r2SCAN+rVV10 predicts that manganese aluminum (001) grown on copper(110), fit 3 has a work of separation of 3.18 J/m², a shortest distance across of 2.32 Å and a contact potential of -0.115 eV.
r2SCAN+rVV10 predicts that titanium silicon carbide (10-12) grown on magnesium oxide (100) (remark: this method failed a lab check: work of separation) has a work of separation of 0.806 J/m².
r2SCAN+rVV10 gives MgAl2Se4(0001) grown on germanium(100), fit 2 a work of separation of 0.261 J/m², a shortest distance across of 3.27 Å and an interface dipole of -0.522 eV.
r2SCAN+rVV10 predicts that zinc phosphide (101) grown on lanthanum oxytelluride (101) has a work of separation of 0.981 J/m², a shortest distance across of 2.02 Å and an interface dipole of 2.48 eV.
r2SCAN+rVV10 gives P42/mnm MoO2(100) on Fm-3m Li2O(111), fit 2 (remark: this method failed a lab check: work of separation) a work of separation of 0.538 J/m².
r2SCAN+rVV10 predicts that Cu(111) on SiO2(110) (rutile structure) (remark: this method failed a lab check: a work of adhesion's change between two substrates) has a work of separation of 0.740 J/m², a work of adhesion (at most twice the metal's surface energy) of 0.741 J/m² and a contact angle of 127 degrees. Experimentally, Cu on SiO2 has a work of adhesion of 1.44 J/m² (1273 K, solid metal, contact angle).
r2SCAN+rVV10 predicts that Pm-3n V3Si(110) on P63mc CdS(11-20) (remark: this method failed a lab check: work of separation) has a work of separation of 2.58 J/m².
r2SCAN+rVV10 predicts that holmium monosulfide (100) grown on gallium arsenide (100), fit 2 (remark: this method failed a lab check: work of separation) has a work of separation of 1.34 J/m².